* tetragonal Ti₂Rh (I4/mmm), antimony incorporated on the titanium sublattice, 1/18 substitution: r2SCAN meta-GGA substitutional energy 0.11 eV
* tetragonal TaMoN (P4/nmm), sodium incorporated on the molybdenum sublattice, 1/8 substitution: PET-OMat-S (machine-learned potential) substitutional energy 3.86 eV
* rhombohedral KCd₄P₃ (R3̄m), zinc incorporated on the cadmium sublattice (3-fold site), 1/16 substitution: PET-OMat-S (machine-learned potential) substitutional energy -0.25 eV
* trigonal AuCu₅Sn₄Bi₂ (P3m1), silicon incorporated on the bismuth sublattice (next to 6 Cu), 1/6 substitution: DFT (PBEsol) substitutional energy 0.21 eV